Simulation summary

BGa2NP2 (Cm, #8)
functional: r2SCAN
lowest Γ-point phonon frequency excluding acoustic modes (imaginary reported as negative): 132.4 cm-1

HfS6Ti2 (P-31m, #162)
functional: r2SCAN+D3(BJ)
lowest Γ-point phonon frequency excluding acoustic modes (imaginary reported as negative): 71.86 cm-1

AlSb (P63/mmc), +1% biaxial strain in the (0001) plane
functional: r2SCAN
lowest Γ-point phonon frequency excluding acoustic modes (imaginary reported as negative): 113.0 cm-1

CsCl-type rhodium aluminide, -1% uniaxial strain along [110]
functional: vdW-DF-cx
lowest Γ-point phonon frequency excluding acoustic modes (imaginary reported as negative): 283.5 cm-1

SrLaO4 (Cm), +2.25% biaxial strain in the (100) plane
functional: HSEsol
lowest Γ-point phonon frequency excluding acoustic modes (imaginary reported as negative): -207.1 cm-1

rock-salt baria (Fm-3m, #225), +1% biaxial strain in the (110) plane
functional: r2SCAN
lowest Γ-point phonon frequency excluding acoustic modes (imaginary reported as negative): 78.42 cm-1

FLaPbS2 (P4/nmm, #129)
functional: r2SCAN
lowest Γ-point phonon frequency excluding acoustic modes (imaginary reported as negative): -27.41 cm-1

Ca2MgNSb (P4/mmm, #123)
functional: LDA
lowest Γ-point phonon frequency excluding acoustic modes (imaginary reported as negative): 85.12 cm-1

cubic gallium(III) antimonide, -3% biaxial strain in the (110) plane
functional: PBEsol
lowest Γ-point phonon frequency excluding acoustic modes (imaginary reported as negative): 225.9 cm-1
orientation-averaged phonon thermal conductivity at room temperature: 29.86 W/(m K)
mean phonon thermal conductivity κph at room temperature, excluding phonon-isotope scattering: 30.75 W/(m K)
experiment: unstrained GaSb (cubic, F-43m): thermal conductivity = 0.35 W/(cm K) (298 K)

SnZr (Cmcm, #63)
functional: HSE06
lowest Γ-point phonon frequency excluding acoustic modes (imaginary reported as negative): 64.23 cm-1

Na2TiCl6 (sodium hexachlorotitanate(IV)) (P-3m1, #164)
functional: r2SCAN
lowest Γ-point phonon frequency excluding acoustic modes (imaginary reported as negative): -77.73 cm-1
⟨ε∞⟩: 3.055
zero-frequency electronic refractive index (directional average): 1.748

AlAuS2 (C2/c, #15)
functional: r2SCAN
lowest Γ-point phonon frequency excluding acoustic modes (imaginary reported as negative): 55.56 cm-1
⟨ε∞⟩: 7.694
zero-frequency electronic refractive index (directional average): 2.774